Computed values

orthorhombic AlLa2Sn in Amm2 was studied in DFT (LDA), where its theoretical band gap equals 0.00 eV. Within evGW0@r2SCAN, rhombohedral ordered Hg0.25Zn0.75Se0.25Te0.75 in R3m is found to have a theoretical band gap of 0.82 eV. Within DFT-HSE06, Al2B4N5P in R3 is found to have a theoretical band gap of 4.60 eV. Within DD-RSH-CAM, tetragonal AsB2P in P-4m2 is found to have a theoretical band gap of 1.78 eV. Within HSEsol, tetragonal Ag3Au2 in I4/mmm (at 3 gigapascals) is found to have a theoretical band gap of 0.00 eV. Within DFT (LDA), tetragonal C4HfMo2V in P4/mmm is found to have a theoretical band gap of 0.00 eV. Within DFT-HSE06, MgCeSn in I4/mmm (+3% biaxial strain in the (100) plane, other dimensions held) is found to have a theoretical band gap of 0.00 eV. rhombohedral IrLa2Ni in R3m was studied in optB88-vdW, where its theoretical band gap equals 0.00 eV.